Calculated properties

crystal & space group & system & measured & method & remark & ΔE_f [eV/atom] \\
\hline
monoclinic PtPdSi2 & Pm, no. 6 & - & - & PBEsol & - & -0.69 \\
monoclinic Ru2PdNiSi8 & P2/m, no. 10 & - & - & PET-OMat-S (machine-learned potential) & - & -0.31 \\
rhombohedral Ag3BiS3 & R3c, no. 161 & - & - & MS2 & doubtful: it includes the strain energy of another functional's geometry & -0.08 \\
rhombohedral BaAl2ZrO6 & R32, no. 155 & - & - & PBEsol & doubtful: it includes the strain energy of another functional's geometry & -3.08 \\
rhombohedral TaMo3N4 & R-3m, no. 166 & - & - & LDA & - & -0.91 \\
orthorhombic MnFe7B4 & Cmm2, no. 35 & - & - & PET-OMat-S (machine-learned potential) & - & -0.31 \\
trigonal HfZrTiN3 & P3m1, no. 156 & - & - & AM05 & doubtful: it includes the strain energy of another functional's geometry & -2.05 \\
TiWCo4 & F-43m & - & - & PBE & doubtful: it includes the strain energy of another functional's geometry & -0.09 \\
trigonal TaMo2CrN4 & P3m1, no. 156 & - & - & r²SCAN & doubtful & -0.69 \\
monoclinic Ga3AlPBi3 & Cm, no. 8 & - & - & PET-MAD-S 1.6 (machine-learned potential) & - & -0.08 \\
tetragonal LaRhSi3 & I4mm, no. 107 & - & - & r²SCAN & - & -0.87 \\
IrCuAl6 & P-6m2 & - & - & PBEsol & - & -0.29 \\
TiHf2S6 & P-3m1 & - & - & PBE & doubtful: it includes the strain energy of another functional's geometry & -1.53 \\
CdCuO2 & P-4m2 & - & - & PBE & doubtful: it includes the strain energy of another functional's geometry & -0.68 \\
orthorhombic W2IrNi & Pmmm, no. 47 & - & - & RPBE & doubtful: it includes the strain energy of another functional's geometry & -0.10 \\
GdMnP & P-62m & - & - & PBE+U & - & -0.82 \\
Ge3Si & P3m1 & - & - & r2SCAN+rVV10 & - & 0.03 \\
cubic ordered Si0.125Ge0.875 & P-43m, no. 215 & - & - & PBE & - & 0.01 \\
cubic AuGd & Pm-3m, no. 221 & - & - & SevenNet-0 (machine-learned potential) & - & -0.85 \\
trigonal Ge2NbAsTe5 & P3m1, no. 156 & - & - & optB88-vdW & - & -0.13 \\
orthorhombic ordered PbS0.25Se0.75 & Pmm2, no. 25 & - & - & rev-vdW-DF2 & - & -0.60 \\
tetragonal PbTi2SiO6 & P4mm, no. 99 & - & - & LAK & - & -2.53 \\
orthorhombic In3Ga2P3As2 & Imm2, no. 44 & - & - & PET-OMat-S (machine-learned potential) & - & -0.27 \\
6H-zinc sulfide & P6_3mc, no. 186 & initialized in form 1 of P63mc & ZnS (zincblende, F-43m): formation enthalpy -206 kJ/mol (298.15 K) & PBE & - & -0.80 \\